Computed values

Q: What does r²SCAN give for FeGa<sub>4</sub>Al intermetallic in #140?
A: The a-axis length is 6.285 Å, the lattice constant c is 9.555 Å, the mass per unit volume is 6.365 g/cc, the ⟨d<sub>NN</sub>⟩ is 2.519 Å and the avg. distance from Al to its 2 NNs is 2.389 Å.

Task: estimate the r²SCAN result for a Pb atom occupying an Al lattice site (PbAl) (next to 2 N) in Al<sub>3</sub>NP<sub>2</sub> in #44 (1 out of 27).
Answer: a-axis length 3.648 Å, b 10.92 Å, lattice constant c 5.074 Å, average distance from the dopant site to its 2 nearest neighbors 2.502 Å and relative change in mean atomic volume 2.015 %